Simulation summary

BePbSb2 (I-42d), +2% biaxial strain in the (100) plane | DFT-r2SCAN | cell volume per atom 30.0 Å^3/atom
Ca2Ir3Si (R-3m) | MS2 | near-Fermi-level density of states (DOS, window half-width ≈ 0.2 eV) 0.656 states/eV per atom
MgWRh2 (Cmmm) | DFT-r2SCAN | calculated electronic band gap 0.00 eV
FrKTiCl6 (F-43m) | DFT-PBEsol (remark: without LO-TO splitting) | ω_max(Γ) 326 cm⁻¹
Au2InSnBiSb (P-4m2) | PET-MAD-S 1.6 (machine-learned potential) | cell volume per atom 26.2 Å^3/atom
ordered CdGeAs0.5P1.5 (C2), -2% uniaxial strain along [100] | DFT-HSE06 | cell volume per atom 23.0 Å^3/atom
InBNP (P3m1) | DFT-PBEsol | C44 48.87 GPa | Poisson's ratio from the Hill-averaged bulk and shear moduli 0.263 | polycrystalline P-wave velocity 6.788 km s⁻¹ | polycrystalline shear wave velocity 3.848 km s⁻¹ | Debye temperature from elastic wave velocities 532.3 K
Sc5TiIn2N2 (I4/mmm) | DFT-PBEsol | near-Fermi-level density of states (DOS, window half-width ≈ 0.4 eV) 0.523 states/eV per atom | ΔE_mix vs. Pm-3m Ti3InN and Pm-3m Sc3InN 17.82 meV per atom
HgBe3S2Se2 (Pmm2), +0.8% biaxial strain in the (001) plane | HISS | calculated electronic band gap 2.82 eV
PoSe2 (C2/m) | HLE17 (remark: doubtful) | electron band mass 0.19 m₀
CoIrPt4 (C2/m) | DFT-PBEsol | near-Fermi-level density of states (DOS, window half-width ≈ 0.4 eV) 1.275 states/eV per atom | DOS spin polarization near EF -19.85 % | highest zone-center phonon frequency of the computed cell 211.8 cm⁻¹ | largest atomic spin magnetic moment 2.008 μB | ΔE_mix vs. Immm IrPt2 and Immm CoPt2 -8.764 meV per atom
Cs2AuAs (Cmcm), -0.75% biaxial strain in the (001) plane | DD-RSH-CAM | calculated electronic band gap 1.81 eV
ordered In0.6Al0.4As0.2Sb0.8 (R3m), at 1 GPa | HSE12 | calculated smallest direct gap 0.596 eV
CsCuSe (Cmcm), -2.4% uniaxial strain along [100] | PBE0+SOC | calculated smallest direct gap 3.382 eV | total energy per atom referenced to zero strain 1.107 meV per atom | longitudinal stress in uniaxial tension (+) or compression (−) -0.389 GPa
MgPtRhIn (F-43m) | DFT-HSE06 | calculated electronic band gap 0.00 eV
Al5N2As2Sb (R3m) | PET-OMAD-S (machine-learned potential) | G_Hill 21.59 GPa | Young's modulus (Voigt–Reuss–Hill average) 59.59 GPa | C11 95.97 GPa | C12 68.62 GPa | C13 65.26 GPa | C33 183.1 GPa
In2SbTe (P4/mmm) | DFT-r2SCAN | softest optical mode frequency at q = 0 (negative if unstable) 30.43 cm⁻¹ | ab-plane electron-phonon resistivity at 300 K 22.65 μΩ·cm | phonon contribution to the c-axis resistivity at 300 K 19.51 μΩ·cm | electron-phonon coupling constant λ 0.615 | electronic mean free path at T = 300 K 8.838 nm
ScRuCoIn (F-43m) | PET-OMat-S (machine-learned potential) | cell volume per atom 16.0 Å^3/atom
ferroelectric lithium tantalate (R3c), -3% uniaxial strain along [0001] | PET-OMat-S (machine-learned potential) (remark: without LO-TO splitting) | ω_max(Γ) 899 cm⁻¹
SrAlF6 (Fm-3m) | DFT-HSE06 | cell volume per atom 18.7 Å^3/atom
Ba2Au3Ga (Pmm2) | DFT-r2SCAN | calculated electronic band gap 0.00 eV
ZnIn2ZrN4 (I-4) | DFT-r2SCAN | electron band mass 0.40 m₀
NbNiSn (F-43m), at 4.5 GPa | DFT-r2SCAN | softest optical mode frequency at q = 0 (negative if unstable) 203.2 cm⁻¹
double perovskite Ca2LaTaO6 | r2SCAN+D3(BJ)-ATM | hole effective mass mh* harmonically averaged over directions 3.144 m₀